compound, case, theory, remark, initial-state Ge 2p binding-energy shift (relative to the mean line inside the Ge) [eV]
Al2O3 film on the Ge(001) substrate, model's only Ge atom bonded to three Ge and two O in the Ge in a stack, PBEsol on HSE06 geometries, atoms' shifts narrowly missed their lab check; one small model of the interface, 0.09